Compound, Space group, Case, Method, Remark, Result
monoclinic copper niobate(010) slab, P2₁/c, "a half-occupied layer of Cu termination above O, O, Nb, O, O, Nb, O, O and Cu, from the bulk band edges", r²SCAN, -, electron affinity χ 5.6 eV
Sr3W2O9, C2/c, "C on O's site, site 8f at 0.24 0.43 0.26", r2SCAN with HSE06 band edges, -, E(+4/+2) - E_VBM 2.57 eV; E_CBM - E(+4/+2) 1.73 eV; E(+2/+1) - E_VBM 2.73 eV; E_CBM - E(+2/+1) 1.57 eV
zirconium titanate(010) slab, P2/c, 2 O termination above Zr, r²SCAN, -, specific surface energy 0.8 J/m^2
Ga₂CuAgO₄, P-6m2, V_Cu, r2SCAN with HSE06 band edges, -, E(0/-1) - E_VBM 0.06 eV; E_CBM - E(0/-1) 1.58 eV
PrCsS₂, R-3m, "V_Cs, under the most favorable growth conditions for the defect", r2SCAN+rVV10 with HSE06 band edges, further charges may be stable, "E_f(q = 0, E_F = E_VBM) 1.67 eV; E_f(q = -1, E_F = E_VBM) 2.08 eV"
MgCu₂SiSeS₃, Cm, "Zn_Cu, under the most favorable growth conditions for the defect", r2SCAN with HSE06 band edges, -, "E_f(q = +1, E_F = E_VBM) -0.22 eV; E_f(q = -1, E_F = E_VBM) 4.75 eV"
AlCuTeSe, Cc, Cu_Al, r2SCAN with HSE06 band edges, further charges may be stable, no. of unpaired electrons for defect charge 0 2; no. of unpaired electrons for defect charge -1 1; no. of unpaired electrons for defect charge -2 0.00
CaAl4O7, C2/c, "neutral Al vacancy, site 8f at 0.12 0.44 0.74, Al-rich", r²SCAN, -, formation energy without structural relaxation 14.11 eV; Δμ_tot 1 Bohr magnetons
Fe2CoAl, Immm, "(011) surface, ending in half a plane of Al over Fe", r²SCAN, -, "surface relaxation Δz of the outer Al atoms (relative to the slab center, outward positive) -0.11 angstrom"
perovskite bismuth indate, Pna2₁, "F_O, 4a position (0.17, 0.16, 0.23), optimal growth conditions for forming this defect", r2SCAN with HSE06 band edges, -, formation energy (E_F = E_g/2) 0.33 eV
scheelite-type ZnCaF₄(101) slab, -, "F termination above Ca, from the bulk band edges", r²SCAN, -, electron affinity χ 1.3 eV
GeSiTe₃(10-11) slab, P-31m, Te termination above Ge, r2SCAN+rVV10, -, "surface relaxation Δz of the outer Te atoms (relative to the slab center, outward positive) -0.10 angstrom"
Ti6O, P-31c, "(0001) surface, ending in 3 Ti over 3 Ti", r²SCAN, -, work function 4.5 eV
skippenite (Bi2TeSe2), R-3m, self-trapped electron, r2SCAN+rVV10, no self-trapped carrier was found, self-trapping energy 0.00 eV
zinc-blende GaAs, F-43m, C on As's site next to In on Ga's site, r²SCAN, -, E_bind for (C_As–In_Ga)′ from C_As′ + In_Ga× (positive means attraction) 0.13 eV
SnKBr₂F, P2₁/m, -, HSE06, -, calculated band gap of the monolayer 4.06 eV